With r2SCAN meta-GGA, we obtain for Ti5NbTa2C6 in No. 38 a D_calc of 7.728 g cm⁻³, a mean nearest-neighbor separation of 2.123 angstrom, a unit-cell parameter a of 4.366 angstrom, a lattice parameter b of 8.765 angstrom, a unit cell dimension c of 8.603 angstrom and a mean nearest-neighbour (NN) distance of titanium for a coordination number of 5 of 2.159 angstrom.
Calculations on TiCu3AgAl in No. 38 with r2SCAN meta-GGA yield a D_calc of 7.542 g cm⁻³, a mean nearest-neighbor separation of 2.578 angstrom, a unit-cell parameter a of 4.377 angstrom, a lattice parameter b of 4.430 angstrom, a unit cell dimension c of 8.479 angstrom and a mean nearest-neighbour (NN) distance of copper for a coordination number of 14 of 2.784 angstrom.
With r2SCAN meta-GGA, we obtain for ScRu2CP in No. 63 a D_calc of 6.988 g cm⁻³, a mean nearest-neighbor separation of 2.081 angstrom, a unit-cell parameter a of 3.588 angstrom, a lattice parameter b of 11.23 angstrom, a unit cell dimension c of 6.841 angstrom and an average distance between each Ru atom and its closest neighbour of 1.847 angstrom.
With r2SCAN meta-GGA, we obtain for Ti6MoWFe4 in No. 139 a D_calc of 7.927 g cm⁻³, a mean nearest-neighbor separation of 2.594 angstrom, a unit-cell parameter a of 4.230 angstrom, a unit cell dimension c of 18.51 angstrom, a mean nearest-neighbour (NN) distance of molybdenum for a coordination number of 14 of 2.859 angstrom and a mean nearest-neighbour (NN) distance of tungsten for a coordination number of 14 of 2.858 angstrom.
Calculations on CsRbK2Sr4Bi4 in I4mm with HSE06 hybrid DFT yield a D_calc of 4.274 g cm⁻³, a mean nearest-neighbor separation of 3.480 angstrom, a unit-cell parameter a of 8.119 angstrom, a unit cell dimension c of 17.48 angstrom, an average distance between each Rb atom and its closest neighbour of 3.695 angstrom and an average distance between each Cs atom and its closest neighbour of 3.752 angstrom.
Calculations on Y4Ni3RuGa in No. 8 with r2SCAN meta-GGA yield a D_calc of 6.639 g cm⁻³, a mean nearest-neighbor separation of 2.633 angstrom, a unit-cell parameter a of 10.22 angstrom, a lattice parameter b of 4.116 angstrom, a unit cell dimension c of 8.888 angstrom and a conventional-cell β of 110.0 °.
Calculations on TlInCl6 in No. 5 with HSE06+D3 yield a D_calc of 3.867 g cm⁻³, a mean nearest-neighbor separation of 2.539 angstrom, a unit-cell parameter a of 6.543 angstrom, a lattice parameter b of 11.33 angstrom, a unit cell dimension c of 6.520 angstrom and a conventional-cell β of 109.1 °.
With r2SCAN meta-GGA, we obtain for In4SiGeO2 in No. 5 a D_calc of 5.709 g cm⁻³, a mean nearest-neighbor separation of 2.342 angstrom, a mean nearest-neighbour (NN) distance of germanium for a coordination number of 4 of 2.593 angstrom and a mean nearest-neighbour (NN) distance of silicon for a coordination number of 4 of 2.569 angstrom.
Calculations on BaBi2As in No. 12 with r2SCAN meta-GGA yield a D_calc of 7.405 g cm⁻³, a mean nearest-neighbor separation of 2.887 angstrom, a unit-cell parameter a of 11.11 angstrom, a lattice parameter b of 8.527 angstrom, a unit cell dimension c of 6.546 angstrom and a conventional-cell β of 114.2 °.
When Bi2MoO6 (γ, koechlinite, Pca21) is measured, the density is 8.26 g/cm³ (pycnometry). Calculations on Bi2MoO6 in No. 12 with r2SCAN meta-GGA yield a D_calc of 8.180 g cm⁻³, a mean nearest-neighbor separation of 2.038 angstrom, a unit-cell parameter a of 16.09 angstrom, a lattice parameter b of 3.817 angstrom, a unit cell dimension c of 8.253 angstrom and a conventional-cell β of 102.3 °.
With r2SCAN+D3(BJ), we obtain for Ta3TeSe5 in No. 8 a D_calc of 8.604 g cm⁻³, a mean nearest-neighbor separation of 2.566 angstrom, a unit-cell parameter a of 14.02 angstrom, a lattice parameter b of 3.490 angstrom, a unit cell dimension c of 8.967 angstrom and a conventional-cell β of 110.5 °.
With r2SCAN meta-GGA, we obtain for Sr6AsPSb2 in Pmm2 a D_calc of 4.136 g cm⁻³, a mean nearest-neighbor separation of 3.149 angstrom, a unit-cell parameter a of 4.755 angstrom, a lattice parameter b of 7.605 angstrom, a unit cell dimension c of 9.715 angstrom and a mean nearest-neighbour (NN) distance of arsenic for a coordination number of 7 of 3.162 angstrom.